DFT results

DFT-PBEsol predicts that Mg1 O8 Zn7 (space group P3m1, trigonal) (+3% biaxial strain in the (0001) plane, other dimensions held) has an energy relative to the unstrained cell of 19.98 meV/atom and a mean in-plane stress, positive in tension of 8.517 GPa.
MACE-MPA-0 (machine-learned potential) predicts that Al3 Ti4 (space group P6/mmm, hexagonal) (+1.5% shear strain between [1-100] and [0001]) has an energy relative to the unstrained cell of 0.617 meV/atom and a shear stress of 0.822 GPa.